[DFT-PBEsol] orthorhombic Co-Cu compound CoCu (Amm2): θD from elastic constants = 416.1 K
[DFT-HSE06] orthorhombic Ir-Cu-Ag-Al compound Ir2CuAgAl4 (C222): θD from elastic constants = 447.5 K
[DFT-PBEsol] Ag2Se (Pnma): θD from elastic constants = 180.4 K [measured: Ag2Se (P212121): Debye temperature 141 K (298 K)]
[DFT-PBEsol] cubic iridium rhodium copper silicide IrRhCuSi (F-43m): θD from elastic constants = 385.8 K
[DFT (LDA)] tetragonal beryllium copper indium telluride Be2CuInTe4 (I-42m): θD from elastic constants = 255.4 K
[DFT-PBEsol] Ca2N2Cl (C2/c): θD from elastic constants = 410.4 K
[DFT-PBEsol] trigonal calcium platinum tungsten oxide CaPtWO6 (P312): θD from elastic constants = 344.8 K
[PET-MAD-S 1.6 (machine-learned potential)] orthorhombic InBPAs (Pmm2): θD from elastic constants = 372.6 K
[PET-OMat-S (machine-learned potential)] orthorhombic V-Ni-Pd compound V8NiPd (Cmmm): θD from elastic constants = 346.1 K
[DFT-PBEsol] monoclinic ordered MgSe0.75Te0.25 (Cm): θD from elastic constants = 217.8 K
[DFT-PBEsol] rhombohedral Ba-Mg-Ag compound BaMgAg2 (R-3m): θD from elastic constants = 193.8 K
[DFT-PBEsol] rhombohedral RbBa2O6At (R-3): θD from elastic constants = 197.1 K
[DFT-HSE06] BaYPd2Al4 (Amm2): θD from elastic constants = 286.5 K
[DFT-PBEsol] rhombohedral calcium lutetium sulfide CaLuS2 (R-3m): θD from elastic constants = 376.3 K
[DFT-PBEsol] SrHgAsH (P3m1): θD from elastic constants = 240.0 K
[DFT-PBEsol] NaSnGaF6 (P312): θD from elastic constants = 291.8 K